Computed values

Task: estimate the HSE06 result for CuNiTi4 in No. 123.
Answer: calculated VBM–CBM gap 0.00 eV

Task: estimate the r2SCAN+SOC result for a (10-10) slab of Cu4Hf3Si2 in No. 189 (film thickness 16.2 Å).
Answer: calculated VBM–CBM gap 0.00 eV

Task: estimate the LDA result for SnCd3S4 in I-42m.
Answer: calculated VBM–CBM gap 1.30 eV

Q: What does r2SCAN give for a (11-20) slab of BaCaGa2Pt2 in No. 164 (film thickness 4.4 Å)?
A: The calculated VBM–CBM gap is 0.00 eV.